* 1T-PdSe2 (space group P-3m1), neutral Pd-on-Se antisite, 27-atom cell, Se-rich: r2SCAN+rVV10 formation energy E_f 1.51 eV